Si3Ge2C3 (space group Fmm2), (110) surface, 9.5 Å film
functional: HSE06@PBE
theoretical smallest direct gap: 0.736 eV

Sc2Te3 (scandium sesquitelluride) (space group R-3m), two-dimensional crystal, thickness of 2 layers
functional: vdW-DF-cx
theoretical smallest direct gap: 1.001 eV

GeS2Se2Sn (space group Pm)
functional: PBE+D3(BJ)
theoretical smallest direct gap: 0.361 eV

SnGeSeTe (space group R3m), (11-20) surface, 6.3 Å film
functional: HSE03
theoretical smallest direct gap: 0.776 eV